Calculated properties

| compound | symmetry | system | theory | ionization potential [eV] |
|---|---|---|---|---|
| Cs₂MoO₂S₂ | C2/c | (001)-oriented surface, 4.4 Å thick film | SG4 | 5.12 |